Calculated properties

Compound	Space group	System	Functional	Work function Φ [eV]
LaFe2PN	Cmcm	(100) surface, 5.6 Å film	GGA-PBEsol	3.78
NbMo	Pm-3m	(110) surface, 6.8 Å film	LDA	4.81